Calculated properties

Crystal & Case & Theory & Remark & Result \\
\hline
InGaZnO$_{4}$ (amorphous) & O atom (of those within 4 Å) whose 1s level changes most at an O vacancy (charge +2) & LAK with a full core hole on r²SCAN geometries & such values missed their lab check; a learned potential made the glass; some sites include a lasting rearrangement of the glass & centroid of the O K-edge absorption (over 528 to 548 eV, with 1 eV broadening, calibrated to ZnO's measured peak, mean over the 5 sites where it's bonded to 2 In and 1 Ga) 538.27 eV; centroid of the O K-edge absorption (over 528 to 548 eV, with 1 eV broadening, calibrated to ZnO's measured peak, mean over the 3 sites where it's bonded to 3 In) 538.18 eV \\
amorphous oxide with a metal composition of In:Ga:Zn = 4:2:3 & hydroxyl's O at interstitial H (charge +1) & r²SCAN with a full core hole & such values missed their lab check; a learned potential made the glass; some sites aren't minima in HSE06; some sites include a lasting rearrangement of the glass & centroid of the O K-edge absorption (over 528 to 548 eV, with 1 eV broadening, calibrated to ZnO's measured peak, mean over the 4 sites where it's bonded to 3 In) 539.19 eV; shift of the onset of the O K-edge absorption (relative to the same atom without the defect, mean over 24 sites) 1.81 eV; shift of the onset of the O K-edge absorption (relative to the same atom without the defect, lowest of 24 sites) 0.93 eV; shift of the onset of the O K-edge absorption (relative to the same atom without the defect, highest of 24 sites) 2.51 eV; scatter (1σ) of the shift of the onset of the O K-edge absorption (over 24 sites) 0.39 eV \\